Compound & Case & Theory & Remark & Transition-state energy (relative to the separated reactants) [eV] \\
\hline
amorphous HfO2 with 6.7 OH/nm² & reaction O-H* + Y(MeCp)3 → O-Y(MeCp)2* + MeCpH (Y(MeCp)3 = tris(methylcyclopentadienyl)yttrium), 1.19 nm² periodic slab model & optB88-vdW//r2SCAN+rVV10 & r2SCAN+rVV10 missed its lab check on barriers; a lower path may exist; one patch of a glass that a learned potential made & -1.14 \\